BaSr2As4 [Fdd2] by r²SCAN+rVV10 -> energy above the convex hull 12 meV atom⁻¹, atomisation energy per atom 3.79 eV atom⁻¹, crystal density 4.87 g cm⁻³